{"compound": "trigonal Ga4Ge3SiSe4", "space_group": "P-3m1", "method": "r2SCAN+D4 with independent particles and HSE06's gap, at long wavelengths", "long-wave birefringence by independent particles": 0.011, "long-wave refractive index by independent particles": 2.94}
{"compound": "orthorhombic erbium tungsten boride ErWB4", "space_group": "Pbam", "method": "r2SCAN meta-GGA", "remark": "4f moments left out", "net magnetic moment [μB per atom]": 0.00}
{"compound": "cubic intermetallic Ag12Al17", "space_group": "I-43m", "method": "G0W0@r2SCAN", "lifetime of electrons at 2 eV by G0W0 [fs]": 11.5, "inelastic mean free path of electrons at 2 eV by G0W0 [nm]": 5.8, "inelastic mean free path of electrons at 5 eV by G0W0 [nm]": 1.5, "lifetime of holes at 2 eV by G0W0 [fs]": 10.7, "inelastic mean free path of holes at 2 eV by G0W0 [nm]": 6.8}
{"compound": "tetragonal bismuth copper oxide Bi2CuO4", "space_group": "P4/ncc", "system": "temperature: 300", "method": "Boltzmann equation in PET-OMat, on a structure that the potential relaxed and DFT didn't", "mean lattice thermal conductivity at 300 K by the Boltzmann equation in a learned potential [W/(m K)]": 3.38, "lattice thermal conductivity in its best direction at 300 K by the Boltzmann equation in a learned potential [W/(m K)]": 3.64, "lattice thermal conductivity in its worst direction at 300 K by the Boltzmann equation in a learned potential [W/(m K)]": 3.25, "ratio of the best direction's lattice thermal conductivity to the worst's at 300 K by the Boltzmann equation in a learned potential": 1.12, "mean lattice thermal conductivity with one isotope of each element at 300 K by the Boltzmann equation in a learned potential [W/(m K)]": 3.38, "mean width of the phonons, as a share of their frequency, at 300 K by the Boltzmann equation in a learned potential [%]": 3.17}
{"compound": "orthorhombic lithium boride Li2B", "space_group": "Cmcm", "method": "r2SCAN, for the best-conducting or the mean polarisation", "energy of the lowest plasmon for the best-conducting or the mean polarisation [eV]": 7.08}
{"compound": "CuHgZnGaTe4", "space_group": "I-4", "method": "r2SCAN meta-GGA", "density [g/cm³]": 6.40, "cohesive energy [eV/atom]": 2.57}
{"compound": "HgZnGeTe4", "space_group": "I-4", "method": "r2SCAN+rVV10", "volume [Å³ per atom]": 32.1}
{"compound": "orthorhombic In3Li2Si2Sb", "space_group": "Imm2", "method": "r2SCAN meta-GGA", "net magnetic moment [μB per atom]": 0.00}